With r²SCAN, we obtain for neptunium dodecaboride (No. 225) an absorption of a small sphere in water (400 to 700 nm) of 12 μm²/μm³ and an absorption of a small sphere in water (700 to 1350 nm) of 6.5 μm²/μm³.
With r²SCAN, we obtain for Ge4Ni2Sr3 (No. 12) an absorption of a small sphere in water (400 to 700 nm) of 19 μm²/μm³ and an absorption of a small sphere in water (700 to 1350 nm) of 6.4 μm²/μm³.
With r²SCAN, we obtain for FeV8 (No. 139) an absorption of a small sphere in water (400 to 700 nm) of 11 μm²/μm³ and an absorption of a small sphere in water (700 to 1350 nm) of 4.4 μm²/μm³.
Calculations on Nb4VW5 (No. 123) with r²SCAN yield an absorption of a small sphere in water (400 to 700 nm) of 12 μm²/μm³ and an absorption of a small sphere in water (700 to 1350 nm) of 4.2 μm²/μm³.